Computed values

R3m-phase InGaZnO4 doped on the Zn site at Ta/(Ta + Zn) = 11.1 at.% (1.4×10²¹ Ta atoms/cm³), crystal with Ga and Zn in separate layers, periodic array of neutral dopants, at the undoped r2SCAN lattice, site symmetry m, no spin-orbit coupling; TASK on r2SCAN geometries (remark: not checked against measurements); computed band gap of the undoped host 2.671 eV